DFT results

- (3-dimethylaminopropyl)dimethylindium adsorbed on α-cristobalite SiO2(101) with 4.9 single silanols per nm², 0.61 intact molecules per nm²: ωB97M-V//r2SCAN+rVV10 (remark: the same calculation in r2SCAN+rVV10 missed its lab check) adsorption energy (negative if bound) -0.86 eV